r²SCAN with HSE06 band edges + a hydrogenic model with r²SCAN's band mass run on ZnInGaO4 (No. 160), point defect La_Zn, in the growth that favours it most, with chemical potentials relative to the elements of -4.94 eV for La and -0.21 eV for Zn (remark: not checked against measurements) finished: defect formation energy of the 0 charge state for EF at the valence band edge = 1.74 eV
r²SCAN with HSE06 band edges + a polaron self-interaction correction run on ZrO2 (Pca21), La on Zr's site, in the growth that favours it most, with chemical potentials relative to the elements of -8.05 eV for La and -8.99 eV for Zr (remark: not checked against measurements) finished: defect formation energy of the 0 charge state for EF at the valence band edge = 2.67 eV
r²SCAN+rVV10 with HSE06 band edges run on 2H-WS2, point defect Mo_W, in the growth that favours it most, with chemical potentials relative to the elements of -0.23 eV for Mo and 0 eV for W (remark: not checked against measurements) finished: defect formation energy of the 0 charge state for EF at the valence band edge = -0.01 eV, formation energy with the Fermi level at midgap = -0.01 eV
r²SCAN with HSE06 band edges run on alpha-Al2O3 (No. 167), point defect Mo_Al, in the growth that favours it most, with chemical potentials relative to the elements of 0 eV for Mo and -3.51 eV for Al (remark: not checked against measurements) finished: defect formation energy of the +2 charge state for EF at the valence band edge = -4.13 eV, defect formation energy of the +1 charge state for EF at the valence band edge = -1.63 eV, defect formation energy of the 0 charge state for EF at the valence band edge = 1.98 eV, defect formation energy of the -1 charge state for EF at the valence band edge = 8.87 eV, defect formation energy of the -2 charge state for EF at the valence band edge = 16.78 eV, defect formation energy of the -3 charge state for EF at the valence band edge = 24.79 eV
r²SCAN with HSE06 band edges run on rutile SnO2 (P42/mnm), Cl on O's site, in the growth that favours it most, with chemical potentials relative to the elements of -1.71 eV for Cl and -2.81 eV for O (remark: not converged with the cell's size; not checked against measurements) finished: defect formation energy of the +1 charge state for EF at the valence band edge = -0.17 eV, formation energy with the Fermi level at midgap = 1.26 eV
r²SCAN with HSE06 band edges run on zinc blende BP, point defect Cu_i, in the growth that favours it most, with chemical potentials relative to the elements of 0 eV for Cu (remark: a lower state may be missing; not checked against measurements) finished: defect formation energy of the +1 charge state for EF at the valence band edge = 3.02 eV, formation energy with the Fermi level at midgap = 4.00 eV
r²SCAN with HSE06 band edges run on rutile MgF2 (P42/mnm), Mo on Mg's site, in the growth that favours it most, with chemical potentials relative to the elements of 0 eV for Mo and -4.57 eV for Mg (remark: an unsure finite-size correction; not checked against measurements) finished: defect formation energy of the +4 charge state for EF at the valence band edge = -7.30 eV, defect formation energy of the +3 charge state for EF at the valence band edge = -7.92 eV, defect formation energy of the +2 charge state for EF at the valence band edge = -7.23 eV
r²SCAN with HSE06 band edges run on HfSiO4 (I41/amd), interstitial W, in the growth that favours it most, with chemical potentials relative to the elements of 0 eV for W (remark: a lower state may be missing; not checked against measurements) finished: defect formation energy of the +2 charge state for EF at the valence band edge = 0.20 eV, defect formation energy of the +1 charge state for EF at the valence band edge = 4.50 eV, defect formation energy of the 0 charge state for EF at the valence band edge = 9.63 eV, defect formation energy of the -1 charge state for EF at the valence band edge = 14.88 eV, defect formation energy of the -2 charge state for EF at the valence band edge = 20.32 eV, defect formation energy of the -3 charge state for EF at the valence band edge = 26.58 eV
r²SCAN+rVV10 with HSE06 band edges run on zinc-blende InAs (F-43m), interstitial Ta, in the growth that favours it most, with chemical potentials relative to the elements of -0.6 eV for Ta (remark: a lower state may be missing; an unsure finite-size correction; not checked against measurements) finished: defect formation energy of the +4 charge state for EF at the valence band edge = 2.52 eV, formation energy with the Fermi level at midgap = 3.38 eV
r²SCAN+rVV10 with HSE06 band edges run on In3AlAs4 (No. 215), point defect Sn_As, an ordered alloy, in the growth that favours it most, with chemical potentials relative to the elements of 0 eV for Sn and -0.72 eV for As (remark: not checked against measurements) finished: defect formation energy of the +1 charge state for EF at the valence band edge = 1.13 eV, defect formation energy of the 0 charge state for EF at the valence band edge = 1.25 eV, defect formation energy of the -1 charge state for EF at the valence band edge = 1.79 eV, formation energy with the Fermi level at midgap = 1.25 eV
r²SCAN with HSE06 band edges run on 4H-SiC, point defect Co_i, in the growth that favours it most, with chemical potentials relative to the elements of -0.4 eV for Co (remark: a lower state may be missing; an unsure finite-size correction; not checked against measurements) finished: defect formation energy of the +3 charge state for EF at the valence band edge = 3.10 eV
r²SCAN with HSE06 band edges run on zinc blende AlP, point defect Cl_P, in the growth that favours it most, with chemical potentials relative to the elements of -2.37 eV for Cl and -1.49 eV for P (remark: not checked against measurements) finished: defect formation energy of the +2 charge state for EF at the valence band edge = -0.78 eV, defect formation energy of the +1 charge state for EF at the valence band edge = 1.02 eV, defect formation energy of the 0 charge state for EF at the valence band edge = 3.15 eV, formation energy with the Fermi level at midgap = 1.50 eV
r²SCAN with HSE06 band edges run on cubic CdS (No. 216), point defect P_Cd, with chemical potentials relative to the elements of 0 eV for P and 0 eV for Cd (remark: not checked against measurements) finished: defect formation energy of the +2 charge state for EF at the valence band edge = 1.07 eV, defect formation energy of the +1 charge state for EF at the valence band edge = 1.83 eV, formation energy with the Fermi level at midgap = 2.88 eV
r²SCAN with HSE06 band edges run on InAl7N8 (No. 8), point defect K_Al, an ordered alloy, on the 2a site with 4 N neighbours at a mean 1.91 Å, with chemical potentials relative to the elements of -1.32 eV for K and -3.06 eV for Al (remark: a lower state may be missing; not converged with the cell's size; not checked against measurements) finished: defect formation energy of the -2 charge state for EF at the valence band edge = 10.58 eV
r²SCAN with HSE06 band edges run on HfO2 (Pca21), Ru on Hf's site, in the growth that favours it most, with chemical potentials relative to the elements of 0 eV for Ru and -7.76 eV for Hf (remark: not converged with the cell's size; not checked against measurements) finished: defect formation energy of the +4 charge state for EF at the valence band edge = -1.92 eV
r²SCAN with HSE06 band edges run on rutile TiO2 (No. 136), point defect Zr_Ti, in the growth that favours it most, with chemical potentials relative to the elements of -3.85 eV for Zr and -2.55 eV for Ti (remark: not checked against measurements) finished: defect formation energy of the +2 charge state for EF at the valence band edge = 0.68 eV, defect formation energy of the 0 charge state for EF at the valence band edge = 0.57 eV, formation energy with the Fermi level at midgap = 0.57 eV